Computed values

Within r2SCAN+rVV10, K2S2 [P-62m] is found to have a volume of 29.8 Å³ per atom.